evGW0@r²SCAN run on CsRbLi4Cl6 (C2/m) finished: theoretical E_g = 8.3 eV